Compound; Space group; System; Method; Remark; Result
silicon (100)-(2×1) with a single chlorine on each dimer atom; -; "etch step (*Ge)(*Si)SiCl2 → the surface without it + SiCl2(g) (SiCl2 leaving; once the site has reacted with 1 Cl2; Ge in place of one of the site's Si neighbours), 1.18 nm² cell"; rev-vdW-DF2//r²SCAN+rVV10; "r2SCAN+rVV10 missed its lab check on desorption; includes the strain of a crowded layer"; reaction energy (to the separated products) 1.03 eV
CHCHCHCHCCHC* + O* → CCHCHCHCCHC* + OH* on Ni(111); -; -; RPBE//rev-vdW-DF2; not checked against measurements; reaction energy (each species adsorbed separately) 0.09 eV
the gas-phase reaction Ni(dmap)2 + NH3 → Ni(NH2)(dmap) + Hdmap; -; dmap: 1-dimethylamino-2-propoxo; r²SCAN-D4//ωB97M-V; "not checked against measurements; the saddle lies below the separated products; a ground state's spin is unsure; the products need a change of spin; the barrier from the reactants' complex may be much higher"; activation enthalpy at 298 K (one step, from separated reactants) 69.2 kJ/mol
scission of surface-bound Co(PF3)4 into surface-bound Co(PF3)3 and PF3 on the Co/Si termination of CoSi(100); -; -; harmonic transition-state theory on rev-vdW-DF2; "this method missed its lab check on barriers; the path may rise further; only an estimate, as no saddle converged"; "log10 of the forward rate constant in s⁻¹ (200 °C) 8.8; log10 of the forward rate constant in s⁻¹ (300 °C) 9.2; log10 of the forward rate constant in s⁻¹ (400 °C) 9.5; log10 of the backward rate constant in s⁻¹ (300 °C, per site at unit coverages) -12.1"
monoclinic-phase (001) HfO2 on top of a-SiO2; -; "O atom (bonded to 2 Hf at 2.04 to 2.05 Å and 1 La at 2.29 Å; bonded to the added La; 2.0 Å into the monoclinic HfO2 from the interface) at an O vacancy with 2 La in place of 2 Hf beside it (charge -1; spin moment 1 μB; 0.9 Å into the monoclinic HfO2 from the interface) in a stack"; r²SCAN ΔSCF on HSE06 geometries; "atoms' shifts narrowly missed their lab check; one small model of the interface; the mean of any spin-split line; includes a wider rearrangement of the stack"; core-level O 1s binding-energy shift (relative to the mean line inside the monoclinic HfO2 without the defect) -0.82 eV
Mo(110) surface covered by half a monolayer of oxygen on triply coordinated sites in a (2×1) pattern; -; reaction aniline → NHPh* + H* (by N-H scission, on the surface's metal atoms), 1.12 nm² cell; r²SCAN+rVV10; not checked against measurements; reaction energy (from the separated reactants to the adsorbed products) -1.77 eV
the transition state of the gas-phase oxidative addition CuCl + HCl → CuHCl2; -; triplet path; ωB97X-D3(BJ); -; "Cl-H distance (breaking bond) 1.47 Å; Cl-H Mayer bond order (breaking bond) 0.56; Cu-Cl distance (forming bond) 2.48 Å; Cu-Cl Mayer bond order (forming bond) 0.49; Cu-H distance (forming bond) 1.80 Å; Cu-H Mayer bond order (forming bond) 0.45"
Ir; Fm-3m; in shear on (001) along [100], other stresses relaxed; PBEsol; past the first instability in r2SCAN; "true shear stress (at 12.2% shear strain) 27.4 GPa; true shear stress (at 14% shear strain) 28.0 GPa; true shear stress (at 15.8% shear strain) 27.5 GPa; true shear stress (at 17.5% shear strain) 25.4 GPa"